First-principles data

La3AsS3 (P21/m)
functional: PBEsol
avg. 1NN shell distance (La site): 2.955 Å

La4AlSiNO8 (P21/c)
functional: PBEsol
avg. 1NN shell distance (La site): 2.471 Å